Computed values

Formula	System	Functional	Remark	(0/2−) transition level below the conduction band [eV]
interstitial O in a-InGaZnO4 at a reduced density of 5.24 g/cm³	site with a peroxo bridge for q = 0, linking two Ga (1.94, 1.97 Å) on one O to Zn (1.97 Å) and In (2.34 Å) on the other	DFT (r2SCAN)	a learned potential made the glass; not checked against measurements, and a related check on crystals missed; the RPA puts such levels lower in energy; one site in one model; includes a lasting rearrangement of the glass	0.75